* TaGe (space group I4_1/amd): PET-MAD-S 1.6 (machine-learned potential) (remark: doubtful: it relaxed to a cell whose proportions differ from the given one's by over 8%) V/N 16.7 Å3/atom
* MgHg2Zn3S6 (space group P3m1): HSE V/N 22.3 Å3/atom